Computed values

Formula  Space group  System  Theory  Result
A15 V3Pt  Pm-3n  Hf substituting for V, 1 in 24  DFT (PBEsol)  unit-cell parameter a 4.782 angstrom; average bond length at the dopant site (14 nearest neighbors) 2.833 angstrom; relative change in mean atomic volume 1.796 %
ordered InAs₀.₅Sb₀.₅(100)  C2/m, monoclinic  13.5 Å film  DFT (LDA)  DOS near EF (about ±0.2 eV) 0.587 states/eV per atom
Ir2MnTe6  -  (010) film, about 8 Å thick (on the ordered crystal's own axes)  hybrid DFT (HSE06)  DOS near EF (about ±0.2 eV) 0.363 states/eV per atom; spin polarization near the Fermi level 6.42 %; largest local spin magnetic moment μ_spin 4.057 Bohr magnetons
FrCrN₂  Fd-3m, cubic  neutral Cr-site vacancy, 32-atom cell  DFT (r2SCAN)  DOS near EF (about ±0.4 eV) 0.185 states/eV per atom
CaRuAsF(101)  P4/nmm, tetragonal  10.8 Å film  DFT (PBEsol)  calculated VBM–CBM gap 0.00 eV
La₂AgSi₃  Fmmm, orthorhombic  neutral Ag-on-Si antisite defect (site 2 of 2), 24-atom cell  DFT (LDA)  DOS near EF (about ±0.4 eV) 0.484 states/eV per atom
ZrPt₆Ag  P4/mmm, tetragonal  neutral Pt-site vacancy (next to 2 Ag, 8 Pt and 2 Zr), 32-atom cell, from the pure elements  PET-MAD-S 1.6 (machine-learned potential)  defect formation enthalpy ΔHf 1.61 eV
Ba₂ZnAl(11-20)  R3m, rhombohedral  6.7 Å film  BEEF-vdW  calculated VBM–CBM gap 0.00 eV